Calculated properties

Calculations on Au substituting for Ga in MnGaGe (P4/nmm) (1 out of 8) with GGA-PBEsol yield a density of states within about 0.4 eV of the Fermi energy of 0.538 states/eV per atom, a spin polarization near E_F of -27.44 %, a total magnetic moment per cell of 14.79 Bohr magnetons and a largest single-site spin moment (m_max) of 1.963 Bohr magnetons. Experiment gives undoped HgSe (F-43m) a band gap of 0.0 eV (zero-gap material). With HSE, we obtain for Pt substituting for Hg in cinnabar-type HgSe (P3221) (1 in 12) a calculated largest energy gap near the Fermi level of 0.906 eV and a calculated energy gap between occupied and unoccupied states of 0.906 eV. With GGA-PBEsol, we obtain for Sn substituting for Ga in YPd5Ga (P4/mmm) (1 in 4) a density of states within about 0.4 eV of the Fermi energy of 0.398 states/eV per atom. Calculations on the (110) surface of Be2SeTe (I-42d) (9.5 Å film) with WC (remark: doubtful: it includes the strain energy of another functional's geometry) yield a γ_surf of 0.7 J m⁻². With GGA-PBEsol, we obtain for Cl substituting for S (site 2 of 2) in Cd4S3Se (C2/m) (1 out of 12) a density of states within about 0.4 eV of the Fermi energy of 0.071 states/eV per atom. Calculations on BaMg11Zn (C2/m) with r²SCAN yield a lattice parameter a of 5.833 Å, a cell length b of 14.72 Å and a lattice parameter c of 7.896 Å. Calculations on Mg substituting for In in Th2Pd2In (P4/mbm) (1 out of 6) with r²SCAN yield a density of states within about 0.4 eV of the Fermi energy of 0.682 states/eV per atom. Calculations on In2CrAlO6 (R3) with r²SCAN yield a bulk modulus B of 195 GPa. Calculations on the (11-20) face of CaLaNi4Ge2 (P-6m2) (8.1-Å-thick slab) with HSEsol yield a calculated bandgap of 0.0 eV. With BEEF-vdW, we obtain for the (100) face of NbCuAl (I4mm) (8.6-Å-thick slab) a density of states within about 0.2 eV of the Fermi energy of 0.370 states/eV per atom. With HSE, we obtain for the (11-20) face of La2NiZnO6 (R-3) (5.5-Å-thick slab) a calculated bandgap of 1.6 eV. Calculations on In substituting for Zn (8-fold site) in CaCu2Zn9 (P6/mmm) (1 in 27) with r²SCAN yield a density of states within about 0.4 eV of the Fermi energy of 0.232 states/eV per atom. With SevenNet-0 (machine-learned potential), we obtain for the (11-20) surface of MgPbSSe (P-6m2) (9.9 Å film) a γ_surf of 0.3 J m⁻². With r²SCAN, we obtain for Ta5C2N3 (Cm) a lattice parameter a of 7.714 Å, a cell length b of 2.982 Å and a lattice parameter c of 10.04 Å. Calculations on the (10-10) surface of BaNi2Ge (P63/mmc) (10.7 Å film) with HSE yield an E_vac − E_F of 2.9 eV. With GGA-PBEsol, we obtain for Cs2ZnF5 (P4/mmm) a heat of formation of -2.3 eV atom⁻¹.